With HSE06 (partly with r2SCAN force constants) + T-matrix, we obtain for a Ni-for-Mg substitution (Ni(Mg)) in cubic MgO (Fm-3m, No. 225) (in the q = +2 charge state) (remark: not checked against measurements; the defect's scattering is probably a little low; a charged defect's resonance can depend on the cell's size) a lowest phonon scattering resonance frequency (sharp or broad) from phase-shift analysis of 11 THz. Calculations on a vacancy–Zr defect pair (V(Al)–Zr(Al)) in wurtzite AlN (P63mc, No. 186) (spin-1/2 center with charge -1 and roughly C1 symmetry) with r2SCAN on HSE06 geometries yield a total spin population on the Al atoms of 0.01 electrons, a total spin population on the N atoms of 0.99 electrons and a total spin population on the Zr atoms of 0.00 electrons. With r2SCAN with semicore states, we obtain for an O atom (bonded to 2 In and 1 Zn at 1.92 to 2.12 Å) in a-InZnO (In:Zn = 1:1) (pristine, quenched model 6) (remark: such values missed their lab check; a learned potential made the glass) a ¹⁷O C_Q of 3.78 MHz. With HSE06-D3(BJ)//r2SCAN+rVV10 with a ωB97M-V cluster correction, we obtain for the etch step ClF3(g) → ClF (near the surface, with no covalent bond to it) + F (held as an anion, near the surface but with no covalent bond to it) + F (on the site's own Si), with the surface's Si-Si parted (the first reaction of ClF3 near the Si-Si dimer bond of (*Si)2(*SiCl)SiCl) on (2×1)-reconstructed Si(100) surface with each dimer atom capped by a single Cl (lateral cell size: 1.18 nm²) (remark: not checked against measurements) an energy of adsorption before reaction (negative = favourable) of -0.05 eV. With r2SCAN+rVV10//rev-vdW-DF2, we obtain for Al(N(CH3)2)3 on Al-terminated NiAl(100) (remark: the same calculation in rev-vdW-DF2 missed its lab check on binding energies) a Gibbs free energy change on adsorption (harmonic) at 200 °C and 10 Pa of -2.12 eV, a Gibbs free energy change on adsorption (harmonic) at 300 °C and 10 Pa of -1.82 eV and a Gibbs free energy change on adsorption (harmonic) at 400 °C and 10 Pa of -1.51 eV. Calculations on a Ga atom (bonded to 4 O; 3.40 Å from the defect) at an O vacancy holding one H (charge -1; as H on metal; the missing O was bonded to 1 In, 1 Ga and 2 Zn; nearest metals Zn at 1.9 Å, Zn at 2.0 Å, Ga at 2.2 Å, In at 2.2 Å and Ga at 3.4 Å) in amorphous InGaZnO_x (In/Ga/Zn molar ratio 1/4/1) with HSE06 on r2SCAN geometries (remark: such values missed their lab check; a learned potential made the glass; metals trap two of the electrons, and in HSE06 such forms are almost never as stable as charge +1; includes a lasting rearrangement of the glass; the sign means little, as η is near 1) yield a ⁷¹Ga quadrupole coupling constant (C_Q) of -8.3 MHz. With HSE06, we obtain for V_Ga near the interface of pseudomorphic Al0.25Ga0.75N on GaN(0001) (1.0 Å into the Al0.25Ga0.75N from interface 2, the N-face (000-1) of GaN against Al0.25Ga0.75N, site bonded to 4 N) (remark: one site in one model; a metastable level; the defect moves or rebonds away from this site; not converged with the cell's size; this method missed its lab check; includes rebonding) an ET,vert(+3→+2) − EV(GaN) of 2.10 eV, an energy gained by relaxing the defect in charge state +2 from the geometry of charge state +3 of 1.09 eV, an ET,vert(+2→+3) − EV(GaN) of -0.11 eV, an energy gained by relaxing the defect in charge state +3 from the geometry of charge state +2 of 1.12 eV and a configuration-coordinate difference ΔQ between the +3 and +2 charge states of 4.3 amu^½ Å. Calculations on the reaction In-O + NH3 → In-NH2 + H-O of one molecule with one In-O bond in In2O3 in non-crystalline form (one typical site with d(In–O) = 2.16 Å, CN(attacked In) = 6 O, CN(leaving O) = 4 In, ∠In–O–In = 100°, 110° and 127° to this bond) with rev-vdW-DF2 on r2SCAN+rVV10 geometries (remark: barely checked against measurements; a learned potential made the glass; other bonds change too; probably about 0.2 eV too low, to judge by coupled cluster on molecules; the search is unsure in glasses with a metal) yield a reaction barrier measured from the free molecule and the empty glass of 2.99 eV. Calculations on a free-standing (110) film of 6 cation layers cut from rutile (P42/mnm) TiO2 (2×1 cell, bare, doped with 2 N for O and 1 O vacancy per 38 Å² cell, dopants in the middle layers) with one-shot HSE06 on r2SCAN+rVV10 orbitals and geometries (remark: not checked against measurements; one-shot gaps come out too wide in this compound; the k-mesh can miss a band edge) yield a higher-vacuum-level-side electron affinity of 4.60 eV, an electron affinity of the surface with the lower vacuum level of 4.40 eV and a computed band gap (counting any surface states) of 3.65 eV. Calculations on an O atom (bonded to 2 In and 1 Ga; 3.33 Å from the defect) at an O vacancy with one H 2.8 Å away (charge -1; as H on metal; the missing O was bonded to 1 In, 1 Ga and 2 Zn; the metals nearest to the vacant site are Ga at 1.5 Å, In at 1.8 Å, Zn at 2.7 Å, Zn at 2.9 Å and Zn at 3.0 Å) in amorphous InGaZnO_x (In/Ga/Zn molar ratio 3/1/2) with HSE06 on r2SCAN geometries (remark: such values missed their lab check; a learned potential made the glass; it may ionize in a larger cell; metals trap two of the electrons, and in HSE06 such forms are almost never as stable as charge +1) yield a ¹⁷O C_Q of 5.12 MHz. Calculations on near-interface Zr_Al in an a-ZrO2/a-Al2O3 stack (1.0 Å from interface 1 in a-Al2O3, coordinated by 5 O) with TASK (remark: one site in one model; not converged with the cell's size; the same calculation in HSE06 missed its lab check) yield an effective correlation energy U_eff at charge state 0 of -0.15 eV. Calculations on an ordered monolayer of the amine C6H7N (R-NH2 → RNH2*, R = phenyl) on clean nickel (111) surface (Γ = 3.85 molecules nm⁻², 2/cell) with rev-vdW-DF2 (remark: this kind of calculation missed its lab check) yield a height of the monolayer's topmost atom above that of the uncoated surface, excluding hydrogen atoms of 5.3 Å. Calculations on the reaction O-Mo(NtBu)2(NMe2)* + H2S → O-Mo(NtBu)2(SH)* + HNMe2 (co-reactant's ligand exchange; following O-H* + Mo(NtBu)2(NMe2)2 → O-Mo(NtBu)2(NMe2)* + HNMe2; the grafted Mo is bonded to one O of the surface) on α-cristobalite SiO2(101) with 4.9 single silanols per nm² (1.63 nm² cell) with RPBE//r2SCAN+rVV10 (remark: r2SCAN+rVV10 missed its lab check on barriers) yield an activation barrier, largest rise from a minimum to a saddle of 0.36 eV and a saddle-point energy relative to the separated reactants of 0.37 eV. With r2SCAN+rVV10, we obtain for P substituting for Ti at the coincidence interface of C54 TiSi2(001) with two sheets of graphene (solute coverage 1 atom/0.59 nm², coincidence of 1:4 surface cells, twist angle 0.1°, in-plane strain in graphene of -2.8% and -3.4%, axes ordered a < b < c) (remark: not checked against measurements; an idealized interface, with no sites tried inside the graphene; the solute relaxes over 1 Å off that site) an E_seg at the most stable segregation site, relative to a substitutional site in bulk TiSi2 (negative if bound) of -3.20 eV. With HSE06, we obtain for Cl on C's site next to N on C's site in 4H-SiC (P63mc) (in its lowest form at each charge) (remark: not checked against measurements) a ΔEf (q = 0) at a hydrostatic volume change ΔV/V0 = -1.5% of 291 meV, a ΔEf (q = 0) at a hydrostatic volume change ΔV/V0 = +1.5% of -289 meV, a formation energy at -2% (001) biaxial strain relative to the unstrained crystal, q = 0 of 692 meV, a formation energy at +2% (001) biaxial strain relative to the unstrained crystal, q = 0 of -804 meV, a ΔE_form (-1% strain, uniaxial stress ∥ [100], q = 0, most stable orientation) of 75 meV and a ΔE_form (+1% strain, uniaxial stress ∥ [100], q = 0, most stable orientation) of -269 meV. With BEEF-vdW on rev-vdW-DF2 geometries, we obtain for an ordered monolayer of the alkyne C14H26 (R-C≡CH → RCC* + ½ H2, R = dodecyl) on bare (110) surface of RuAl (Γ = 5.32 molecules nm⁻², 2/cell) (remark: not checked against measurements; r2SCAN+rVV10's magnetism here may be an artefact) a monolayer formation energy per molecule from the uncoated substrate and the vapor (negative values favorable) of -2.13 eV and a substrate work function before coating of 4.91 eV. With HSE06, we obtain for a Cu–In defect pair (Cu(i)–In(Hf)) in monoclinic HfO2 (charge +1, spin 1/2, about C1 symmetry, nucleus: In with 7 O at 2.11 to 2.38 Å and 1 Cu at 2.51 Å, part of the defect, 2.51 Å from the atom with the most spin) (remark: the isotropic part lacks core polarization) a ¹¹⁵In isotropic hyperfine constant of -23.6 MHz and a ¹¹⁵In dipolar hyperfine coupling T (A∥ = A_iso + 2T) of -0.70 MHz. With r2SCAN+rVV10, we obtain for a single Cu adatom on Ta(110) with Cr in a quarter of its top layer (remark: not checked against measurements; the added element's arrangement is assumed) an adatom migration barrier for hopping in the most favourable direction of 0.492 eV. With r2SCAN+rVV10, we obtain for Si(OEt)4 adsorbed on bare GaAs(110) (associative (non-dissociative) adsorption at 0.74 nm⁻²) a Bader net charge on the adsorbed molecule or its fragments of -0.04 e and a shift in the local vacuum level above the surface upon adsorption of -1.34 eV. Calculations on a Zn atom (neighbours O at 1.94, 1.96 and 2.02 Å; H at 1.73 Å; nearest metal Zn at 2.89 Å; 1.73 Å from the defect) at an O vacancy holding two H (charge +2; as one H on metal and a hydroxyl; the missing O was bonded to 4 Zn; nearest metals Zn at 1.9 Å, Zn at 2.0 Å, Zn at 2.4 Å, Zn at 2.7 Å and Zn at 3.5 Å) in a-GaZnO (Ga:Zn = 1:5) with r2SCAN (remark: such values missed their lab check; a learned potential made the glass) yield a C_Q (e²qQ/h) of ⁶⁷Zn of -10.9 MHz and an asymmetry parameter of the nuclear quadrupole interaction of 0.59. Calculations on the surface obtained by adsorbing 12.0 HCl per nm² on bare a-InGaZnO4 (in-plane supercell area: 1.16 nm2) with r2SCAN+rVV10 (remark: a rebuilt layer, which a real surface needn't reach; from a provisional projection; one patch of a glass that a learned potential made) yield a baseline mean ICOHP per surviving In–O back bond, prior to modification, surface In that goes on to bond 1 added Cl of -4.25 eV. With RPBE//rev-vdW-DF2, we obtain for adsorbed SiH2Cl2 on the mixed Ru/Si-terminated (110) surface of CsCl-type RuSi with a precoverage of 7.2 Cl atoms per nm² (periodic surface cell of 0.97 square nanometres) (remark: the same calculation in rev-vdW-DF2 missed its lab check on clean surfaces; the layer rearranges into a higher form than its reference, and a lower one may exist; an adsorbed state may be short-lived; it may split as it lands) an adsorption energy relative to that on the clean surface (positive = destabilized) of 1.79 eV. Calculations on the reaction Si-O + NH3 → Si-NH2 + H-O of one molecule with one Si-O bond in Hf2Si2O5N2 in non-crystalline form (attack on Si bonded to 2 O and 2 N at one representative 1.6 Å bond, displacing O bonded to 1 Si and 2 Hf at 94° and 154° to the breaking bond) with PBE0-D3(BJ) on r2SCAN+rVV10 geometries (remark: the same calculation in r2SCAN+rVV10 missed its lab check on reaction energies; a learned potential made the glass; other bonds change too; the search is unsure in glasses with a metal) yield a reaction energy ΔE referenced to the isolated molecule and the bare glass, negative if favorable of 0.73 eV. Calculations on O2 adsorbed on bare monoclinic ZrO2(001) (coverage 0.93 per nm², intact) with RPBE-D3//r2SCAN+rVV10 (remark: not checked against measurements; the surface is metastable, as it has a lower form) yield an energy of adsorption, negative when adsorption is favorable of -0.03 eV.